DFT results

r²SCAN+rVV10 gives GeS (001) with a TaRuSb (110) overlayer, lattice match 2 an interfacial work of separation of 1.58 J m⁻², a minimum distance across the interface d_min of 2.37 Å and an interface dipole Δ of -0.373 eV.

r²SCAN+rVV10 predicts that Pnma GdAlO3(100) on Fd-3m Si(110), fit 2 has an interfacial work of separation of 2.23 J m⁻², a minimum distance across the interface d_min of 1.76 Å and an interface dipole Δ of -2.27 eV.